Simulation summary

We ran DD-RSH-CAM on O on P's site in InAl3P4 (space group P-43m) (an ordered alloy) and found that its d_min(O–Al), q = +1 is 1.84 angstrom, its oxygen displacement from the lattice site in the +1 charge state is 0.57 angstrom, its d_min(O–Al), q = -1 is 1.74 angstrom and its oxygen displacement from the lattice site in the -1 charge state is 1.02 angstrom.
We ran DD-PBE0 on HSE06 geometries on a substitutional Rh impurity at the Al site in α-Al2O3 (space group R-3c) (charge -3, spin 1/2, about C1 symmetry, nucleus: O with 3 Al at 1.79 to 1.86 Å and 1 Rh at 2.12 Å, 2.12 Å from the atom with the most spin) (remark: this charge is never the stable one) and found that its isotropic part of the ¹⁷O hyperfine tensor is -41.6 MHz, its ¹⁷O dipolar hyperfine coupling T (A∥ = a_iso + 2T) is -9.22 MHz, its ¹⁷O nuclear quadrupole coupling e²Qq/h is -1.42 MHz and its local spin population from Voronoi analysis is 0.050 electrons.
We ran binary-encounter-Bethe (BEB) theory on G0W0 levels//ωB97X-D3(BJ) on gaseous TiOF2 (name: difluorooxotitanium) (remark: not checked against measurements) and found that its rate coefficient for ionization by electron impact (Maxwell–Boltzmann distribution, k_BT_e = 2 eV) is 4.3e-17 m³/s, its rate coefficient for ionization by electron impact (Maxwell–Boltzmann distribution, k_BT_e = 3 eV) is 5.7e-16 m³/s, its rate coefficient for ionization by electron impact (Maxwell–Boltzmann distribution, k_BT_e = 5 eV) is 5.3e-15 m³/s and its rate coefficient for ionization by electron impact (Maxwell–Boltzmann distribution, k_BT_e = 10 eV) is 3.6e-14 m³/s.
When the reaction Ru(cod)(CO)3* → Ru(cod)(CO)2* + CO* on Ru(0001) precovered with 7.5 O per nm² (1.59 nm² cell, cod: 1,5-cyclooctadiene) is calculated with harmonic transition-state theory on optB88-vdW//rev-vdW-DF2 (remark: the same calculation in rev-vdW-DF2 missed its lab check on clean surfaces' barriers; the barrier may be far too high, as the path may not begin at the reactant's lowest pose; may be too fast, as any rise to the separated fragments isn't counted), the log10 of the probability of reaction per impinging gas molecule at 300 °C, provided the layer does not block it is 0.0.
We ran HSE06 ΔSCF on r2SCAN+rVV10 geometries on a surface Hf atom (bonded to 4 F and 4 O; 2.3 Å below the adsorbate-free surface's top heavy atom) beside intact adsorbed N2H4 on fluorinated monoclinic HfO2(-111) surface (18.3 F/nm²) (at a coverage of 0.76/nm²) (remark: its lab check passed, but had no case like this; the surface is metastable, as it has a lower form; its calibration, in a metal, may not carry over; a bond of the surface opens; less sure for a transition metal in a compound) and found that its Hf 4f7/2 BE (vs. E_vac of the adsorbate-free surface, one-point calibration to experiment) is 24.86 eV.
When a Zn atom (bonded to 4 O; 3.51 Å from the defect) at an O vacancy with one H 2.8 Å away (charge -1; as H on metal; the missing O was bonded to 2 Ga and 1 Zn; the metals nearest to the vacant site are Ga at 1.5 Å, Zn at 1.9 Å, Ga at 2.1 Å, Zn at 3.3 Å and Ga at 3.4 Å) in amorphous Ga-Zn oxide (Ga:Zn = 1:1) is calculated with HSE06 on r2SCAN geometries (remark: such values missed their lab check; a learned potential made the glass; metals trap two of the electrons), the ⁶⁷Zn C_Q is -24.3 MHz.
We ran r2SCAN on 4H-SiC (P63mc) with Cd on 2.78% of the C sites (1.3×10²¹ cm⁻³) (periodic array of neutral dopants, site beside 4 Si (hexagonal), at the undoped r2SCAN lattice, site symmetry 3m, no spin-orbit coupling) (remark: not checked against measurements; another form is close in energy, and other methods may prefer it) and found that its computed change in E_g with doping (host-like valence edge to host-like conduction edge) is 0.268 eV.
When the reaction Ni(CH2CHCH2)(Cp)* → Ni(CH2CCH2)(Cp)* + H* on Ni-terminated δ-Ni2Si(100) (axes b < a < c) precovered with 4.8 I per nm² (surface cell area 1.05 nm²) is calculated with harmonic transition-state theory on rev-vdW-DF2 (remark: this method missed its lab check on clean surfaces' barriers; the barrier may be too high, as the path starts above the reactants' lowest state; the layer rearranges into a higher form than its reference, and a lower one may exist; a lower path may have been missed; may be too fast, as any rise to the separated fragments isn't counted), the log10 of the forward rate constant in s⁻¹ at 200 °C is 2.7, the log10 of the forward rate constant in s⁻¹ at 300 °C is 4.5 and the log10 of the forward rate constant in s⁻¹ at 400 °C is 5.8.